MgAl2SiO6 in R3 | HSE06 | formation energy: -2.96 eV atom⁻¹
orthorhombic Hg2Cd in No. 58 | r2SCAN | formation energy: 0.01 eV atom⁻¹
monoclinic KSbP2S6 in No. 4 | r2SCAN+rVV10 | formation energy: -0.58 eV atom⁻¹
triclinic Be2Ga4Sn2SiO14 in No. 1 | HSE06 | formation energy: -2.14 eV atom⁻¹
trigonal MoB3As5 in No. 156 | r2SCAN | formation energy: -0.12 eV atom⁻¹
BeCN2 in I-42d | r2SCANh | formation energy: -0.53 eV atom⁻¹
monoclinic TlNbI3Br2Cl in No. 9 | r2SCAN+rVV10 | formation energy: -0.87 eV atom⁻¹
C40 tantalum disilicide in No. 180 | r2SCAN+rVV10 | formation energy: -0.49 eV atom⁻¹; vs measured: formation enthalpy = -119.2 kJ/mol (hexagonal)
trigonal Au2AlRhO4 in No. 164 | r2SCAN | formation energy: -1.36 eV atom⁻¹
K2HgZn2GeTe6 in C2/c | r2SCAN+rVV10 | formation energy: -0.57 eV atom⁻¹
rhombohedral CsTlTi4V6O24 in No. 148 | r2SCAN+U | formation energy: -2.63 eV atom⁻¹
double perovskite Cs2AgGaBr6 | r2SCAN+rVV10 | formation energy: -1.31 eV atom⁻¹
MgCu3 in Pm-3m | r2SCAN | formation energy: -0.03 eV atom⁻¹
trigonal KCd4ScTe6 in No. 164 | r2SCAN | formation energy: -0.85 eV atom⁻¹
cubic ZrRh2Cd in No. 225 | HSE06 | formation energy: -0.84 eV atom⁻¹
rhombohedral BeMnO3 in No. 167 | r2SCAN | formation energy: -2.26 eV atom⁻¹